DFT results

Calculations on the reaction SiHSiH3(g) + H* → SiH2(SiH3)* (insertion in a surface bond) at a surface Ge atom next to Si on Si(001) surface with a 2×1 surface unit cell and H termination (periodic surface cell, 2.36 nm²) with r²SCAN+rVV10 yield a Si-Ge bond length of the newly formed bond in the product of 2.38 Å and a Si-H bond length of the newly formed bond in the product of 1.49 Å.

With r²SCAN+rVV10, we obtain for the reaction Si2H6(g) → Si2H5* + H* (dissociative adsorption) at two bonded surface atoms (bare Ge and bare Ge) on Ge(110) with H termination away from the reaction site (periodic surface cell, 1.36 nm²) a Si-Ge bond length of the newly formed bond in the product of 2.40 Å and a H-Ge bond length of the newly formed bond in the product of 1.54 Å.